Calculated properties

Q: What does DFT (PBEsol) give for the non-close-packed step running along [11-2] on the (111) surface of cobalt metal (Co) in Fm-3m (non-reconstructed (354) vicinal slab, 1 ML step height, 9.8 Å terrace width)?
A: The lowering of the step energy by relaxation (per period) is 65 meV, the number of missing neighbours per period (within 2.94 Å, beyond the terraces') is 4, the step period is 4.24 Å and the step height is 2.00 Å.